First-principles data

Sb2Se3, 2D sheet
functional: GGA-PBE
ionization potential: 5.2 eV

(010)-oriented FeNiB2 surface in P2_1/m, No. 11, 9.0 Å film
functional: PET-OMat-S (machine-learned potential)
surface energy: 2.8 J/m^2

BiSbSe2Te in R3m, No. 160
functional: PBEsol+D3
electron effective mass: 0.12 m_e

(11-20)-oriented Cd2HgSeTe2 surface in P3m1, No. 156, 6.8 Å film
functional: DFT-LDA
EA: 4.4 eV

MgZnO2 in P3m1, No. 156, Li_Zn center (site 2 of 2), 1 in 8
functional: GGA-PBEsol
substitutional energy: 0.7 eV

Y2CdS4 in I41/amd
functional: r2SCAN meta-GGA
calculated widest band gap in the vicinity of the Fermi level: 1.575 eV
calculated gap between the highest occupied and lowest unoccupied levels: 1.575 eV

Li4I3Cl in Pm-3m, No. 221
functional: GGA-PBEsol
mean atomic volume: 24 Å³ per atom

AuCu3 in P-6m2, No. 187
functional: MACE-MPA-0 (machine-learned potential)
bulk modulus K: 129 GPa
measured: AuCu3 (phase not stated): bulk modulus 151.8 GPa (300 K, cubic, from single-crystal elastic constants)

(0001)-oriented alpha-Al2O3 surface, 6.5 Å film
functional: GGA-PBE
EA: 1.9 eV
measured: Al2O3 (phase not stated): electron affinity 1.92 eV

WSiC2 in P63mc, neutral Si interstitial, 32-atom cell
functional: GGA-PBEsol
density of electronic states g(E) within roughly 0.4 eV on either side of the Fermi level: 0.377 states/eV per atom

Nb8CN7 in P-3m1, No. 164, V_N (q = 0) center (site 2 of 3), 32-atom cell
functional: GGA-PBE
average outward relaxation of the first-neighbor shell around the defect: 0.004 Å
maximum atomic displacement in the host lattice: 0.050 Å

Zr2V2S3Se5, 2D sheet
functional: r2SCAN meta-GGA
net spin moment: 0.2 μB per atom

(11-20)-oriented Pt2CdSn surface in P-6m2, No. 187, 8.3 Å film
functional: GGA-PBE
remark: doubtful
density of electronic states g(E) within roughly 0.2 eV on either side of the Fermi level: 0.357 states/eV per atom

1T-TiSSe in P3m1, sheet, 2 layers
functional: r2SCAN+SOC
remark: doubtful: it includes the strain energy of another functional's geometry
energy of cleavage: 0.1 J/m^2

(100)-oriented matlockite PbFCl surface, 10.0 Å film
functional: DFT-LDA
ionization potential: 6.5 eV

RuCoSi2, (001)-oriented film, about 9 Å thick, with Ni for the outermost Ru
functional: GGA-PBEsol
density of electronic states g(E) within roughly 0.2 eV on either side of the Fermi level: 0.688 states/eV per atom